First-principles data

DD-r2SCAN run on monoclinic HfO2 (P21/c), Sn on Hf's site next to Sr on Hf's site, in its lowest form at each charge (remark: not checked against measurements) finished: lowest principal value of the elastic dipole (positive if it expands the crystal) (charge -2, Fermi level at the valence band top) = 14.2 eV, middle principal value of the elastic dipole (positive if it expands the crystal) (charge -2, Fermi level at the valence band top) = 17.2 eV, highest principal value of the elastic dipole (positive if it expands the crystal) (charge -2, Fermi level at the valence band top) = 32.8 eV
HSE06 run on hafnon (HfO4Si), point defect Sb_{i}, in the lowest-energy configuration along its migration path (remark: a rival form or path lies close; not checked against measurements) finished: lowest principal value of the elastic dipole (positive if it expands the crystal) (charge -1, Fermi level at the valence band top) = 12.4 eV, middle principal value of the elastic dipole (positive if it expands the crystal) (charge -1, Fermi level at the valence band top) = 35.5 eV, highest principal value of the elastic dipole (positive if it expands the crystal) (charge -1, Fermi level at the valence band top) = 56.5 eV
r2SCAN run on α-Al2O3 (R-3c), C on O's site next to Mg on Al's site, in its lowest form at each charge (remark: the supercell may bias an open shell's anisotropy; not checked against measurements) finished: lowest principal value of the elastic dipole (positive if it expands the crystal) (charge 0) = 7.7 eV, middle principal value of the elastic dipole (positive if it expands the crystal) (charge 0) = 13.8 eV, highest principal value of the elastic dipole (positive if it expands the crystal) (charge 0) = 23.9 eV
DD-r2SCAN run on MgO (Fm-3m), N on O's site next to Na on Mg's site, in its lowest form at each charge (remark: the supercell may bias an open shell's anisotropy; not checked against measurements) finished: lowest principal value of the elastic dipole (positive if it expands the crystal) (charge -1, Fermi level at the valence band top) = 8.9 eV, middle principal value of the elastic dipole (positive if it expands the crystal) (charge -1, Fermi level at the valence band top) = 9.6 eV, highest principal value of the elastic dipole (positive if it expands the crystal) (charge -1, Fermi level at the valence band top) = 9.6 eV
r2SCAN run on wurtzite AlN (P63mc), Ga on Al's site next to S on N's site, in its lowest form at each charge (remark: not checked against measurements) finished: lowest principal value of the elastic dipole (positive if it expands the crystal) (charge 0) = 19.9 eV, middle principal value of the elastic dipole (positive if it expands the crystal) (charge 0) = 20.8 eV, highest principal value of the elastic dipole (positive if it expands the crystal) (charge 0) = 24.1 eV
r2SCAN run on wurtzite GaN (P6_3mc, #186), (In_{Ga}–B_{Ga}) defect complex, lowest formation energy configuration for each q (remark: not checked against measurements) finished: lowest principal value of the elastic dipole (positive if it expands the crystal) (charge 0) = -8.0 eV, middle principal value of the elastic dipole (positive if it expands the crystal) (charge 0) = -7.4 eV, highest principal value of the elastic dipole (positive if it expands the crystal) (charge 0) = -6.2 eV
DD-r2SCAN run on tetragonal rutile O2Sn, point defect Cr_{Sn}, lowest formation energy configuration for each q (remark: the spin is unsure; the supercell may bias an open shell's anisotropy; not checked against measurements) finished: lowest principal value of the elastic dipole (positive if it expands the crystal) (charge +1, Fermi level at the valence band top) = -16.0 eV, middle principal value of the elastic dipole (positive if it expands the crystal) (charge +1, Fermi level at the valence band top) = -15.4 eV, highest principal value of the elastic dipole (positive if it expands the crystal) (charge +1, Fermi level at the valence band top) = -10.8 eV
DD-r2SCAN run on 4H-CSi, (C_{i}–Al_{Si}) defect complex, lowest formation energy configuration for each q (remark: not checked against measurements) finished: lowest principal value of the elastic dipole (positive if it expands the crystal) (charge -1, Fermi level at the valence band top) = 13.0 eV, middle principal value of the elastic dipole (positive if it expands the crystal) (charge -1, Fermi level at the valence band top) = 19.8 eV, highest principal value of the elastic dipole (positive if it expands the crystal) (charge -1, Fermi level at the valence band top) = 30.5 eV